Calculated properties

Calculations on an Al atom (bonded to 3 C, and to N of the surface) of intact adsorbed AlEt3 on clean, distorted cubic TaN(100) surface (adsorbed at a surface density of 0.65 × 10¹⁴ per cm²) with PBEsol ΔSCF on r²SCAN+rVV10 geometries (remark: its lab check passed, but had no case like this; the thin slab distorts; the surface is metastable, as it has a lower form; the slab is probably too thin, so it may be 0.4 eV off; its calibration, in a metal, may not carry over) yield a binding energy of the Al 2p3/2 photoemission line (zero at the Fermi level, calibrated using one measured line) of 73.30 eV.